BaSr2O3 [P-3m1] was studied in HLE16, where its calculated smallest direct gap equals 4.155 eV.
Within GGA-PBEsol, Ta2W2Nb [I4mm] is found to have a resistivity at 300 K of 8.7 μΩ cm.
Within PET-MAD-S 1.6 (machine-learned potential), Tl2Au4SbBi [Fmmm] (remark: without LO-TO splitting) is found to have a highest zone-center phonon frequency of 107 cm⁻¹.
PtPdSi [F-43m] was studied in PET-OMAD-S (machine-learned potential), where its shear modulus (Hill average) equals 41.21 GPa, its Young's modulus (Hill average) equals 115.5 GPa, its elastic constant C11 equals 243.9 GPa, its elastic constant C12 equals 172.9 GPa, its elastic constant C44 equals 45.50 GPa and its Poisson's ratio (Hill average) equals 0.402.